* unsupported 6-cation-layer HfO2 (001) slab cleaved from the monoclinic P21/c phase, 2×1 surface cell, unpassivated surfaces, 1 Ba_Hf and 1 V_O per 53 Å² supercell, dopants in the central layers of the slab: r2SCAN+rVV10 (remark: not checked against measurements) mean effective coordination number of Ba 7.2, mean bond length of Ba 2.601 Å, mean Bader charge of Ba 1.54 e, shortest distance from Ba to O vacancy 1.58 Å, mean change in the bond vectors far from the dopants 0.05 Å